Formula & Symmetry & System & Theory & Typical Nb–Nb nearest-neighbor distance [Å] & Typical shortest Nb–Mo distance for each Nb atom [Å] & Typical Mo–Mo nearest-neighbor distance [Å] \\
\hline
Mo & Im-3m & randomly placed Nb atoms on Mo sites, 25.0 per 100 lattice sites & DFT (PBEsol) & 2.77 & 2.72 & 2.69 \\